DFT results

orthorhombic AuAsTe(001) surface in No. 62, 8.6 Å slab by HSE06 hybrid DFT -> computed Eg 0.00 eV